Within DFT (r2SCAN), a Sr₆ZrO₈(211) slab (space group Fm-3m) (remark: on (211), C next to Sr, H to O and Sr) is found to have a barrier to splitting gaseous CH4 in r2SCAN of 0.03 eV, a barrier to splitting adsorbed CH4 in r2SCAN of 0.29 eV and a transition-state energy for splitting CH4 in r2SCAN of 0.03 eV.
Within DFT (r2SCAN), the (01-12) surface of Pd7Te2 (space group R-3) (remark: on (01−12), next to Pd) is found to have a barrier to splitting gaseous CH4 in r2SCAN of 0.71 eV, a barrier to splitting adsorbed CH4 in r2SCAN of 0.91 eV, a transition-state energy for splitting CH4 in r2SCAN of 0.71 eV and an energy of CH4's fragments side by side in r2SCAN of 0.35 eV.